Calculated properties

Si(100)-(2×1), with one Cl on each dimer atom, one impact of a neutral 25 eV Ne atom, incident along the normal, on a line that passes 1.91 Å from Si 1.2 Å below the top and 0.14 Å from Si 2.5 Å below the top, slab at 0 K by r²SCAN molecular dynamics (remark: the slab is thin for this impact; one trajectory, not a mean) → E_kin of the remaining atoms at the final time step (414 fs) 4.23 eV, ΔPE at the last time step (414 fs) 11.03 eV, total energy absorbed by the damping that represents the bulk at the final time of 414 fs 9.36 eV
bare (-111)-oriented monoclinic HfO2 surface, one impact of a neutral 25 eV Ar atom, incident along the normal, aimed at a point 0.1 Å from the highest Hf atom, on a line that passes 1.69 Å from O at the top and 0.10 Å from Hf 0.9 Å below the top, slab at 0 K by r²SCAN molecular dynamics (remark: the total energy wasn't well conserved; one trajectory, not a mean) → E_kin of the remaining atoms at the final time step (543 fs) 3.87 eV, ΔPE at the last time step (543 fs) 4.33 eV, total energy absorbed by the damping that represents the bulk at the final time of 543 fs 6.34 eV